DFT results

r²SCAN on r²SCAN+rVV10 geometries predicts that a surface Ru atom (bonded to 2 H and 9 Ru, and to O of the adsorbate; level with the adsorbate-free surface's top heavy atom; one of 3 alike) beside reacted MeCHO (turned into C2H5O (with H from the slab, on Ru)) on ruthenium (0001) bearing a complete H adlayer in the fcc positions (coverage 0.99 per nm²) (remark: other products may be lower) has a Ru Bader charge (ground state) of 0.29 e and a net Bader charge of the core-ionized ruthenium atom, core-hole charge included of -0.03 e.

r²SCAN on r²SCAN+rVV10 geometries predicts that a surface Ru atom (bonded to 6 Al and 4 Ru, and to C of the adsorbate; 0.1 Å above the adsorbate-free surface's top heavy atom; one of 2 alike) beside reacted CF2 (split into CF (on Ru) and F (on Al)) on RuAl(110) (clean surface) (coverage 1.00 per nm²) (remark: other products may be lower) has a Ru Bader charge (ground state) of -1.28 e and a net Bader charge of the core-ionized ruthenium atom, core-hole charge included of -1.25 e.